DFT results

According to LDA, a free-standing 2D crystal of HfZrTi₂Se₈ (remark: doubtful: it includes the strain energy of another functional's geometry) has an energy of mixing from HfTiSe4 and ZrTiSe4 as such sheets of 0.114 meV/atom.